First-principles data

According to DFT-PBEsol, zinc silicon nitride (space group R3m, No. 160) has a hole effective mass mh* harmonically averaged over directions of 0.573 m₀, a G_VRH of 92.34 GPa, a VRH Young's modulus of 237.7 GPa, an elastic modulus C11 of 333.2 GPa and an elastic modulus C12 of 122.4 GPa.